Calculated properties

Compound  Case  Method  Result
third transition state in the aqueous cleavage of the Si-N bond of Si(NH2)2(OH)-NHSiH3 (a cluster model of silicon nitride) by HF with HCl  3 further explicit waters, etchant at 1 mol/L, its parts already together, associative path; at this point: H transfer  B3LYP-D4/C-PCM  Si–N_LG distance (LG: leaving group) 1.822 Å; magnitude of the imaginary vibrational frequency 536 cm^-1
first transition structure in the reaction where HF cleaves the Si–N bond of Si(NH2)2(OH)–NH2 (a molecular model of silicon nitride) in water  3 further explicit waters, etchant at 1 mol/L, associative path; at this point: Si-F forms  B3LYP-D4/C-PCM  Si–N_LG distance (LG: leaving group) 1.707 Å; magnitude of the imaginary vibrational frequency 87 cm^-1; interatomic distance r(Si-F) for the developing bond 2.591 Å; ∠(forming bond, bond to LG) 77 degrees
first transition structure in the reaction where H2SO4 cleaves the Si–N bond of Si(NH2)2(OH)–NHSiH3 (a molecular model of silicon nitride) in water  3 further explicit waters, etchant at 1 mol/L, its parts already together, associative path; at this point: Si-O forms and H transfer  B3LYP-D4/C-PCM  Si–N_LG distance (LG: leaving group) 1.691 Å; magnitude of the imaginary vibrational frequency 98 cm^-1; interatomic distance r(Si-O) for the developing bond 2.629 Å; ∠(forming bond, bond to LG) 79 degrees
second transition state in the aqueous cleavage of the Si-N bond of Si(NH2)3-NH2 (a cluster model of silicon nitride) by acid hydrolysis with H3O⁺  3 further explicit waters, etchant at 1 mol/L, associative path; at this point: 3 H transfers  B3LYP-D4/C-PCM  Si–N_LG distance (LG: leaving group) 2.042 Å; magnitude of the imaginary vibrational frequency 232 cm^-1
fourth transition state in the aqueous cleavage of the Si-N bond of Si(NH2)2(OH)-NHSiH3 (a cluster model of silicon nitride) by two HF  3 further explicit waters, etchant at 1 mol/L, its parts already together, associative path; at this point: H transfer  B3LYP-D4/C-PCM  Si–N_LG distance (LG: leaving group) 1.892 Å; magnitude of the imaginary vibrational frequency 804 cm^-1
sixth transition state in the aqueous cleavage of the Si-N bond of Si(OH)-NH at a corner of the cage Si4(NH)6, whose other corners bear H (a cluster model of silicon nitride) by water (helped by H3PO4)  3 further explicit waters, etchant at 1 mol/L, associative path; at this point: Si-N breaks  B3LYP-D4/C-PCM  Si–N_LG distance (LG: leaving group) 2.452 Å; magnitude of the imaginary vibrational frequency 175 cm^-1
second transition state in the aqueous cleavage of the Si-N bond of Si(OSiH3)2(NH2)-NHSiH3 (a cluster model of silicon oxynitride) by acid hydrolysis with H3O⁺  3 further explicit waters, etchant at 1 mol/L, associative path; at this point: H transfer  B3LYP-D4/C-PCM  Si–N_LG distance (LG: leaving group) 1.735 Å; magnitude of the imaginary vibrational frequency 270 cm^-1
third intermediate in the aqueous cleavage of the Si-N bond of Si(NHSiH3)3-NH2 (a cluster model of silicon nitride) by water (helped by H2SO4)  3 further explicit waters, etchant at 1 mol/L, its parts already together, associative path; at this point: adduct  B3LYP-D4/C-PCM  Si–N_LG distance (LG: leaving group) 2.000 Å; Si–O distance to the incoming group 1.663 Å; new bond–leaving group bond angle 85 degrees
fourth intermediate in the aqueous cleavage of the Si-N bond of Si(NHSiH3)2F-NHSiH3 (a cluster model of silicon nitride) by water (helped by NH4⁺)  3 further explicit waters, etchant at 1 mol/L, associative path; at this point: adduct  B3LYP-D4/C-PCM  Si–N_LG distance (LG: leaving group) 1.731 Å; Si–O distance to the incoming group 1.697 Å; new bond–leaving group bond angle 119 degrees
third transition state in the aqueous cleavage of the Si-N bond of Si(OSiH3)2(NH2)-NHSiH3 (a cluster model of silicon oxynitride) by water (helped by H3PO4)  3 further explicit waters, etchant at 1 mol/L, associative path; at this point: Si-O forms  B3LYP-D4/C-PCM  Si–N_LG distance (LG: leaving group) 1.939 Å; magnitude of the imaginary vibrational frequency 80 cm^-1; interatomic distance r(Si-O) for the developing bond 2.655 Å; ∠(forming bond, bond to LG) 87 degrees
the second transition state in the aqueous cleavage of the Si-N bond of Si(NH2)3-NHSiH3 (a cluster model of silicon nitride) by HF with H3O⁺  3 further explicit waters, etchant at 1 mol/L, its parts already together, associative path; at this point: Si-O forms  B3LYP-D4/C-PCM  Si–N_LG distance (LG: leaving group) 1.727 Å; magnitude of the imaginary vibrational frequency 47 cm^-1; interatomic distance r(Si-O) for the developing bond 2.618 Å; ∠(forming bond, bond to LG) 174 degrees
second intermediate minimum on the reaction profile for Si–N scission by OH⁻ in the water-solvated silicon nitride model cluster SiF3-NHSiH3  3 further explicit waters, etchant at 1 mol/L, associative path; at this point: adduct  B3LYP-D4/C-PCM  Si–N_LG distance (LG: leaving group) 1.976 Å; Si–O distance to the incoming group 1.619 Å; new bond–leaving group bond angle 94 degrees
the third transition state in the aqueous cleavage of the Si-N bond of Si(NHSiH3)2(NH2)-NH2 (a cluster model of silicon nitride) by water (helped by H3PO4)  3 further explicit waters, etchant at 1 mol/L, associative path; at this point: Si-O forms  B3LYP-D4/C-PCM  Si–N_LG distance (LG: leaving group) 1.938 Å; magnitude of the imaginary vibrational frequency 93 cm^-1; interatomic distance r(Si-O) for the developing bond 2.433 Å; ∠(forming bond, bond to LG) 74 degrees
third transition state in the aqueous cleavage of the Si-N bond of Si(OH)2-NH in the ring Si(OH)2NH(SiH2NH)2 (a cluster model of silicon nitride) by water (helped by H3PO4)  3 further explicit waters, etchant at 1 mol/L, associative path; at this point: H transfer  B3LYP-D4/C-PCM  Si–N_LG distance (LG: leaving group) 1.801 Å; magnitude of the imaginary vibrational frequency 646 cm^-1
fourth intermediate in the aqueous cleavage of the Si-N bond of Si(NH2)2(OH)-NHSiH3 (a cluster model of silicon nitride) by HF2⁻ with NH4⁺  3 further explicit waters, etchant at 1 mol/L, its parts already together, associative path; at this point: adduct  B3LYP-D4/C-PCM  Si–N_LG distance (LG: leaving group) 1.929 Å
third intermediate in the aqueous cleavage of the Si-N bond of Si(OH)3-NH2 (a cluster model of silicon nitride) by F⁻  3 further explicit waters, etchant at 1 mol/L, associative path; at this point: adduct  B3LYP-D4/C-PCM  Si–N_LG distance (LG: leaving group) 2.015 Å; Si–F distance to the incoming group 1.737 Å; new bond–leaving group bond angle 172 degrees